Computed values

DFT (PBEsol) gives NaAsF₆ (sodium hexafluoroarsenate) in R3̄, #148 a theoretical lowest direct band-gap energy E_dir of 5.374 eV.
r2SCAN+D3(BJ) predicts that KAgNaIrH₆ in F4̄3m, #216 has a volume of 10.8 Å³ per atom.
WC gives TaNbSi4 in Cm a density of states N(E) averaged over approximately EF ± 0.2 eV of 0.559 states/eV per atom.
SCAN+rVV10 predicts that ordered LiIn₀.₅Ga₀.₅S₂ in I4̄, #82 has a volume of 20.9 Å³ per atom.